formula & space group & system & functional & computed band gap [eV] \\
\hline
CHf₃N₃Ti & Pm-3m & - & AM05 & 0.00 \\
GeSi₅Sn₂ & P-42m & ε_[110] = +3%, uniaxial & DFT-r2SCAN & 0.19 \\
GeO₈Ti₃ & P-4m2 & - & HISS+SOC & 4.39 \\
MoW₂ & Cmme & with the lattice vectors of TaW₂ & DFT-PBEsol & 0.00 \\